We ran DFT (PBEsol) on MgCo6Ge3Si3 [P-6m2] (-1.2% biaxial strain in the (0001) plane) and found that its average DOS within approximately ±0.4 eV of the Fermi level is 0.542 states/eV per atom.
We ran DFT (PBE) on θ-aluminum(III) oxide [C2/m] (+4.5% biaxial strain in the (001) plane) and found that its mean biaxial stress (tension positive) is 16.25 GPa.